Simulation summary

Q: What does PET-OMat-S (machine-learned potential) give for Ba3Pb2O7 (I4/mmm)?
A: The K0 is 90 GPa.

Q: What does PBE+U give for Ta2Fe2BaO9 (I4/mmm)?
A: The lattice constant a is 3.951 Å and the c lattice constant is 26.26 Å.

Q: What does r2SCAN+rVV10 give for AlB5N6 (P-6m2)?
A: The calculated E_gap is 3.00 eV.

Task: estimate the RPBE result for Ga3BAs4 (P-43m).
Answer: polycrystalline Poisson's ratio ν (Hill average) 0.210, empirical Vickers hardness estimate 7.267 GPa, longitudinal wave speed cL in a polycrystal 5.119 km s⁻¹, S-wave velocity of the polycrystalline material 3.101 km s⁻¹ and θD from elastic constants 366.6 K

Task: estimate the LDA result for Pb2TiS6 (P-3m1) (remark: doubtful: it includes the strain energy of another functional's geometry).
Answer: E_form -0.48 eV per atom

Q: What does PBE give for In3Mg (Pm-3m)?
A: The mean atomic volume is 26.0 Å³/atom.

Task: estimate the MACE-MPA-0 (machine-learned potential) result for SnO2 (P6_422).
Answer: E_form -1.44 eV per atom
In the lab, SnO2 (tetragonal, P42/mnm) shows a formation enthalpy of -581 kJ/mol (293 K).

Q: What does r2SCAN give for VTaO5 (Pnma) (-2.4% biaxial strain in the (001) plane)?
A: The CBM effective mass is 0.74 mₑ.

Task: estimate the SevenNet-l3i5 (machine-learned potential) result for GaInSe2 (P4/mmm).
Answer: Hill-averaged shear modulus GH 20.68 GPa, Hill-averaged Young's modulus 54.07 GPa, c11 72.57 GPa, c12 39.86 GPa, c13 27.26 GPa and c33 87.64 GPa

Task: estimate the GFN1-xTB (tight binding) result for willemite-II Si3N4 (I-43d) (-1.2% biaxial strain in the (111) plane).
Answer: CBM effective mass 0.75 mₑ
In the lab, Si3N4 (amorphous) shows an electron mass of 0.5 m_e (film, approximate value).

Q: What does PBEsol give for Ta4HfC5 (R-3m) (-0.5% biaxial strain in the (0001) plane)?
A: The mean density of states in a window of roughly ±0.2 eV centred on EF is 0.275 states/eV per atom, the elastic strain energy is 1.082 meV atom⁻¹ and the average in-plane stress (tensile positive) is -3.054 GPa.

Task: estimate the EAM (force field) result for hcp Mg (-1.6% biaxial strain in the (11-20) plane) (remark: without LO-TO splitting).
Answer: maximum zone-center phonon frequency (no LO-TO splitting) 342 cm^-1
Experimentally, unstrained Mg (hcp, P63/mmc) has a highest zone-centre phonon of 7.23 THz (290 K, Γ3+ mode, from force-constant fit to measured phonon data).